Calculated properties

PW6B95-D3(BJ)//ωB97X-D3(BJ) predicts that the reactant complex of the gas-phase protolysis Ta(CH3)3Cl2 + HI → Ta(CH3)3ClI + HCl (singlet) (remark: not checked against measurements) has an enthalpy relative to the separated reactants at 298 K of -11.3 kJ/mol.